DFT results

We ran WC on Li2NbVS4 in P-6m2 (remark: doubtful: the result may have an error that comes from the set-up or the analysis) and found that its electron effective mass is 0.84 m₀.
We ran r2SCAN on CdBe2BaB2O6F2 in P-3, trigonal and found that its electron effective mass is 0.64 m₀.
When ScNa2SbSe4 in P2/m, monoclinic is calculated with HSE06 (remark: doubtful), the electron effective mass is 0.31 m₀.
When C10H6Te2 in P-1, triclinic (-1.2% biaxial strain in the (001) plane) is calculated with HSE06+D3, the electron effective mass is 1.67 m₀.